Formula & Space group & System & Method & Mean atomic volume [Å^3/atom] \\
\hline
ordered Sr$_{0.5}$Ca$_{0.5}$Sb$_{2}$ & P$\bar{1}$, triclinic & (001)-plane biaxial strain: +0.5% & HSE06 & 30.9 \\
ordered ZnI$_{0.5}$Br$_{1.5}$ & P$\bar{4}$m2, tetragonal & - & PBEsol & 26.1 \\
InGaPSb & Pmm2, orthorhombic & -1.5% uniaxial deformation along [100] & PBEsol & 26.6 \\
YNiAuZn & R3m, rhombohedral & - & HSE06 & 18.4 \\